Calculated properties

compound; space group; functional; D(EF) [per eV per atom]
CaPd3Sn2; Pnma; DFT-r2SCAN; 0.41
Ag4Te3S8; R-3m; DFT-r2SCAN; 0.13
MnGa2AlSe6; C2/c; DFT-r2SCAN; 0.22
Pd2IrTe2; Ibam; DFT-r2SCAN; 0.29
Hf3Au5; P4/mmm; DFT-r2SCAN; 0.45
BaPdSn4; Cmcm; DFT-r2SCAN; 0.47
Sc2AuGa; P4/mmm; DFT-r2SCAN; 0.66
Ti2CuH2; I4/mmm; DFT-r2SCAN; 0.48
CaYAu6; C2/m; DFT-r2SCAN; 0.35
Hf2Fe2Al; Immm; DFT-r2SCAN; 0.53
Zr5In2Si2; Cmce; DFT-r2SCAN; 0.54
Ag2ZnAlS4; I-4; DFT-r2SCAN; 0.79
Zr3CoRh2; Cmmm; DFT-r2SCAN; 0.64
VMoCo6; P4/mmm; DFT-r2SCAN; 0.39
W5RhIr4; P4/mmm; DFT-r2SCAN; 0.40
Y3PtSi3; Imm2; DFT-r2SCAN; 0.62
K3PbNp3S8; R-3m; r²SCAN+rVV10; 0.29
La2Ag4Al5; Fmmm; DFT-r2SCAN; 0.35
NiPd5Au2; Pbam; DFT-r2SCAN; 0.63
NiRuAs6; C2/m; DFT-r2SCAN; 0.031
ScZr4S8; R-3m; DFT-r2SCAN; 0.34
YAu3Ga; Pnma; DFT-r2SCAN; 0.38
YCu4Al; Cmmm; DFT-r2SCAN; 0.46
Hf4Fe3Ni; Pmmm; DFT-r2SCAN; 0.48